DFT results

formula  space group  system  theory  remark  result
cubic In2O3  -  Na replacing In (Na_In), charge 0, C2 symmetry, local vibrational mode: the only one, mainly a stretch of O-O  PBEsol at r2SCAN's lattice  its lab check passed, but had no case like this  vibrational frequency in the harmonic approximation 808 cm⁻¹
Si adatom on Ta(100)  -  -  DFT (PBEsol)  not checked against measurements  E_b of the adatom relative to the free atom (negative = bound) -7.037 eV
aqueous cleavage of the Ge-O bond of GeH(GeH3)2-OH (a cluster model of germanium) by acid hydrolysis with H3O⁺  -  with 3 extra explicit water molecules and 1 M etchant, via an associative route  LC-ωPBE-D3(BJ)/SMD//B3LYP-D4  this method missed its lab check; the change with temperature is unreliable; rough, as its top isn't a saddle  log10 of the reaction rate per bond in 1/s from the Eyring equation at 80 °C with 1 M etchant 7.4; log10 of the reaction rate per bond in 1/s from the Eyring equation at 160 °C with 1 M etchant 6.8
Si0.5Ge0.5(100)-(2×1) with Cl-capped dimers (one Cl per dimer atom) and adsorbed SiH3(NiPr2)  -  0.82 intact molecules per nm²  r2SCAN+rVV10  one random arrangement of the alloy; at best metastable, as a reacted form is lower in r2SCAN+rVV10  adsorbate net charge from Bader analysis 0.02 e; adsorbate-induced shift of the vacuum level -0.19 eV
MFM capacitor at V = 0 (film: Pca21 ZrO2 (111), both electrodes: Ru (0001))  -  6 cation planes thick, hcp Ru strained to fit the film, abrupt single-domain model, polarization counted from cubic fluorite, with 1/2 O removed for each outermost cation at its top interface, polarized away from the top interface  LDA on r2SCAN+rVV10 geometries  not checked against measurements  electric field across the film thickness (negative when opposing the polarisation) 2.5 MV/cm
melt-quenched amorphous InGaZnO4 (quench rate 3 K/ps)  -  O atom (bonded to 1 In, 1 Ga and 2 Zn; 3.06 Å from the defect) at interstitial H (charge +1; as a hydroxyl; nearest metals Ga at 2.5 Å, In at 2.7 Å, Ga at 2.9 Å, In at 3.1 Å and Zn at 3.1 Å)  HSE06 on r2SCAN geometries  such values missed their lab check; a learned potential made the glass  ¹⁷O quadrupole coupling constant (C_Q) -2.42 MHz
amorphous In-Ga-Zn oxide (In:Ga:Zn = 3:1:1)  -  In atom (bonded to 5 O and 1 H; to 5 O without the defect; 2.44 Å from the defect) at an O vacancy with one H 2.7 Å away (charge -1; as H on metal; the missing O was bonded to 4 In; the metals nearest to the vacant site are In at 1.9 Å, In at 2.3 Å, In at 2.6 Å, In at 2.7 Å and In at 2.8 Å)  r2SCAN meta-GGA  not checked against measurements; a learned potential made the glass; it may ionize in a larger cell; metals trap two of the electrons, and in HSE06 such forms are almost never as stable as charge +1; without the cell's charged background, about 0.2 eV higher per unit of positive charge; with the core hole its sign may differ  In 1s binding energy shift in the initial-state approximation, relative to the In mean in the pristine film 0.11 eV; ΔE_B(In 1s, initial state) with respect to the same site in the defect-free cell -0.04 eV
B_Ta in a-TaB2  -  site-averaged  PBEsol on r2SCAN geometries  not checked against measurements; a learned potential made the glass; sites were chosen for an easy hop of the host's atom  ΔE‡ for the hop into a neighboring Ta vacancy 0.92 eV
cubic Y2O3  Ia-3  Si on Y's site next to Si on Y's site, charge +1, spin 1/2, on the Y site with 6 O at a mean 2.28 Å and the Y site with 6 O at a mean 2.28 Å, about C1 symmetry, nucleus: O with 4 Y at 2.22 to 2.39 Å, 2.39 Å from the atom with the most spin  HSE06 hybrid DFT  this charge is never the stable one  isotropic hyperfine interaction with the oxygen-17 nucleus -17.0 MHz; axial component of the ¹⁷O hyperfine tensor, (A∥ − A_iso)/2 -3.35 MHz; ¹⁷O nuclear quadrupole coupling e²Qq/h -1.09 MHz; EFG asymmetry parameter η 0.07; ∫(ρ↑ − ρ↓) dV over the atom's Voronoi cell 0.060 electrons; s contribution to the site's PAW-sphere spin magnetisation 0.002 electrons
AlGaSb2  P-4m2  Ti replacing Al (Ti_Al), chemically ordered alloy, elemental reservoirs (Δμ_i = 0 for all species)  rev-vdW-DF2 with HSE06 band edges  not checked against measurements  formation energy with the Fermi level at midgap 1.24 eV; q minimizing the formation energy E_f(q) at E_F = E_g/2 above the VBM 0.00 e
one F atom on free-standing graphene with a four-atom hole (one C and its three neighbours) whose 6 rim atoms each carry one H  -  -  transition-state theory on RPBE-D3(0) on r2SCAN+rVV10 geometries  not checked against measurements; only between two bound sites, not for getting free; leaving the opening costs more; rough, by a factor of ten or more; no tunnelling  lg(k_cross/s⁻¹) for the barrier through the sheet (from the landing site, 25 °C) 2.6; lg(k_cross/s⁻¹) for the barrier through the sheet (from the landing site, 400 °C) 8.5
amorphous In-Zn-O with In:Zn = 1:2  -  O atom (neighbours Zn at 1.86 Å (which has 3 O), Zn at 1.90 Å (4 O), Zn at 1.94 Å (4 O); 3.28 Å from the defect) at an O vacancy (charge 0; the missing O was bonded to 1 In and 3 Zn; nearest metals In at 1.3 Å, Zn at 1.7 Å, Zn at 2.4 Å, Zn at 2.6 Å and Zn at 3.5 Å)  r2SCAN with half a core hole  such values missed their lab check; a learned potential made the glass  O K-edge XAS onset shift vs. the same atom in the defect-free structure -0.94 eV; ΔE_centroid (O K-edge XAS, relative to the same atom without the defect) 0.33 eV
MFM capacitor at V = 0 (film: Pca21 HfO2 (111), both electrodes: Ru (0001))  -  6 cation planes thick, hcp Ru strained to fit the film, abrupt single-domain model, polarization counted from cubic fluorite, with 1/2 O removed and 1/2 F added for each outermost cation at its top interface  PBEsol on r2SCAN+rVV10 geometries  not checked against measurements  ferroelectric modulation of the two-interface mean electron barrier (P↑ minus P↓) 0.03 eV; energy difference between the two polarisation directions (upward minus downward) -0.09 J/m^2
the reaction Ni(CH2CHCH2)(Cp)* → Ni(CH2CCH2)(Cp)* + H* on Ni-terminated δ-Ni2Si(100) (axes b < a < c) precovered with 7.6 H per nm²  -  1.05 nm² cell  harmonic transition-state theory on RPBE//rev-vdW-DF2  the surface itself rearranges; the layer rearranges into a higher form than its reference, and a lower one may exist; only an estimate, as no saddle converged; may be too fast, as any rise to the separated fragments isn't counted  log10 of the reactive sticking probability at 300 °C, assuming no blocking by the layer -16.2
AlIn3As4  P-43m  Bi replacing In (Bi_In), ordered alloy  HSE06 hybrid DFT  -  zero-phonon line for hole capture in charge state 0 0.73 eV; reorganisation energy λ for hole capture by a centre of charge 0 0.12 eV; mean phonon energy ħω for hole capture at q = 0 27 meV; lower-bound Huang-Rhys factor for capture of a hole by the defect with charge 0 4.5; classical activation barrier to radiationless hole capture at a centre of charge 0 0.76 eV; luminescence band maximum for radiative capture of a hole by the defect with charge 0 0.61 eV
amorphous In-Ga oxide (In:Ga = 2:1)  -  O atom (bonded to 3 In and 1 Ga; 2.93 Å from the defect) at interstitial H (charge +1; as a hydroxyl; nearest metals In at 2.5 Å, In at 2.5 Å, In at 2.8 Å, In at 3.0 Å and In at 3.1 Å)  HSE06 on r2SCAN geometries  such values missed their lab check; a learned potential made the glass  ¹⁷O quadrupole coupling constant (C_Q) 2.08 MHz
diffusion of the pair of substitutional S and a vacancy on Si sites along the (110) twin boundary in MnP-type NiSi  -  -  DFT (PBEsol)  not checked against measurements  migration barrier E_m, [001] direction 1.84 eV; migration barrier E_m, [1-10] direction 1.84 eV; lowest-direction migration energy relative to bulk 0.28 eV; migration barrier in the easiest direction minus the bulk's, plus the segregation energy -0.64 eV
substitutional defect As_W in an unsupported 2H-WSe2 sheet one monolayer thick  -  -  dielectric-dependent range-separated hybrid r2SCAN  such values missed their lab check  charge-state transition level (0/+) referenced to the VBM 0.41 eV; charge-state transition level (0/+) under the CBM 2.17 eV; ε(+1/0) vs. vacuum -5.36 eV; charge-state transition level (-/0) referenced to the VBM 1.38 eV; charge-state transition level (-/0) under the CBM 1.19 eV; ε(0/-1) vs. vacuum -4.38 eV
α-GaN  -  complex of Li replacing Ga and Si replacing Ga (Li_Ga–Si_Ga), charge +1, spin 1, about C1 symmetry, nucleus: Ga with 4 N at 1.93 to 1.98 Å, 1.94 Å from the atom with the most spin  r2SCAN on HSE06 geometries  the isotropic part lacks core polarization; in a test radical the isotropic part was over 25% off the all-electron value  A_iso(⁶⁹Ga) -56.1 MHz; ⁶⁹Ga anisotropic hyperfine parameter b (A∥ = a + 2b) 0.96 MHz
the reactant complex of the gas-phase ligand exchange Ti(N(CH3)2)4 + AlI3 → Ti(N(CH3)2)3I + Al(N(CH3)2)I2  -  singlet  ωB97X-D3(BJ)  -  entropy change from the isolated reactants at 298 K and 1 bar -224.9 J/(mol K); q_Hirshfeld (first reactant fragment) 0.29 e
(2×1) Si(100) with F on every dimer atom, one each  -  etch step Br(g) → Br (on its neighbour Si), with the surface's Si-Si parted (the first reaction of Br• near the Si-Si dimer bond of (*Si)2(*SiF)SiF), 1.18 nm² surface cell  RPBE//r2SCAN+rVV10  r2SCAN+rVV10 missed its lab check on barriers; a barrierless path may exist; a lower path may exist; another bond may react more easily; its electronic state is in doubt; other bonds change too; semilocal DFT tends to lower or remove radicals' barriers; the etchant has already bound at the start; the path was followed in a higher electronic state; the saddle may be that of another motion; without the halogen atom's spin-orbit coupling  transition state energy with respect to the separated reactants -0.60 eV
Ge(111), with one F on each top Ge atom  -  etch step (*Ge)GeF3 + H2O(g) → *GeH + GeF3(OH)(g) (H2O breaking the last Ge-Ge back bond; once the site has reacted with 2 F2), 1.25 nm² cell  r2SCAN+rVV10  an adsorbed atom starts beneath the surface; its k-points omit Γ, so the gap may be too wide; may include the relief of strain in an etched pit; other bonds change too  vacuum-referenced energy of the slab's highest occupied state after reaction and desorption of any volatile product -7.42 eV; lowest unoccupied energy level of the slab relative to vacuum after the reaction step and removal of any gaseous product -5.92 eV
hydroxylated (101) face of α-cristobalite SiO2 with 4.9 OH nm⁻² present as single silanols  -  those unreacted O-H bonds that were held in place (4 per cell) around the step Hf-O-H* + GaMe3 → Hf-O-GaMe2* + CH4 (earlier: HfCl4 binds at O-H and loses Cl as HCl, then H2O replaces the grafted group's Cl with OH, releasing HCl (three times)), cell area 1.6 nm²  finite-field PBEsol  not checked against measurements; each bond is taken as a local mode  total infrared stretching intensity before the reaction step, polarised perpendicular to the surface 32 km/mol
clean monoclinic ZrO2(-111) surface  -  recoil ejection of Zr from the surface, Zr atom 0.90 Å below the topmost atom, with 6 Zr-O bonds to the surface, 18.23 eV recoil along the outward surface normal, 1.33 nm² cell, 0 K, single trajectory  r2SCAN molecular dynamics  -  ΔE_pot(t = 8.68 fs) 1.75 eV; ΔE_pot(t = 18.25 fs) 4.18 eV; ΔE_pot(t = 27.19 fs) 6.12 eV; ΔE_pot(t = 39.89 fs) 8.40 eV; ΔE_pot(t = 55.11 fs) 10.83 eV; ΔE_pot(t = 77.9 fs) 11.82 eV